- transition state for diffusion of Cl into the Si-terminated C49-TiSi2(021) surface, axes a < c < b, 1.2 Cl atoms/nm², between its most stable site on the surface and that up to 2.37 Å deep: rev-vdW-DF2 (remark: the real surface would probably be partly covered by its own adatoms; the saddle leads to a state with a displaced host atom) vibrational frequency of Cl in the fixed host (lower of two modes across the path) 252 cm⁻¹, vibrational frequency of Cl in the fixed host (higher of two modes across the path) 367 cm⁻¹
- TS for inward diffusion of Cl at Si-terminated PtSi(011), axes b < a < c, 1.3 Cl atoms/nm², between its most stable site on the surface and that 2.37 to 4.73 Å deep: rev-vdW-DF2 (remark: rough, as the saddle is mainly a motion of other atoms; the saddle leads to a state with a displaced host atom) vibrational frequency of Cl in the fixed host (lower of two modes across the path) 224 cm⁻¹, vibrational frequency of Cl in the fixed host (higher of two modes across the path) 242 cm⁻¹